Calculated properties

Task: estimate the r2SCAN result for a silicon dangling bond back-bonded to three nitrogen atoms near the interface of Si₃N₄ with the (11̄00) surface of GaN (4.5 Å deep in a-Si₃N₄, measured from interface 1) (remark: one site in one model; shallow levels aren't counted).
Answer: stable charge across the gap of GaN 1 e

Q: What does HSE06 give for a near-interface N vacancy complexed with 2 F atoms at Al₂O₃/GaN(0001) (N-face GaN(0001̄)/Al₂O₃, interface no. 2, 0.9 Å on the GaN side) (remark: one site in one model; shallow levels aren't counted; includes a wider rearrangement of the stack; its depth differs with its charge)?
A: The stable charge across the gap of GaN is 1 e.

Task: estimate the r2SCAN result for an O vacancy with added F near the interface of Al2SiO5 on GaN(0001) (1.1 Å into the amorphous Al2SiO5 from interface 2, the N face, (000-1), of GaN against Al2SiO5) (remark: one site in one model; shallow levels aren't counted).
Answer: stable charge across the gap of GaN 1 e